Calculated properties

| formula | symmetry | functional | Poisson's ratio (Voigt–Reuss–Hill average) |
|---|---|---|---|
| SrTiIrAl | F-43m, cubic | PBEsol | 0.451 |